DFT results

formula; system; method; remark; result
SiOH on Ru(10-15); -; rev-vdW-DF2; -; "d_min(Si–Ru), adsorbate Si to surface Ru 2.46 Å; intra-adsorbate O–H bond length 0.97 Å; intra-adsorbate O–Si bond length 1.66 Å"
SiF2 adsorbed on bare RuAl(110); coverage 1.00 per nm², intact; rev-vdW-DF2; -; d_min(Si_ads-Ru_surf) 2.38 Å
SiH3SiH2SiH2 adsorbed on Ru/Si-terminated CsCl-type RuSi(110); -; rev-vdW-DF2; an adsorbate has partly split; "d_min(Si–Ru), adsorbate Si to surface Ru 2.41 Å; d_min(H–Ru), adsorbate H to surface Ru 1.73 Å; longest Si-H bond length in the adsorbate 1.71 Å; longest Si-Si bond length in the adsorbate 2.92 Å"